Calculated properties

r2SCAN predicts that CuS$_3$O$_9$ [Cc, No. 9] has a mean atoms-in-molecules (AIM) charge on Cu of 1.38 e, a mean atoms-in-molecules (AIM) charge on S of 3.50 e and a mean atoms-in-molecules (AIM) charge on O of -1.32 e.

r2SCAN predicts that ScZrCoSi$_2$ [C2/m, No. 12] has an enthalpy of formation of -0.86 eV/atom.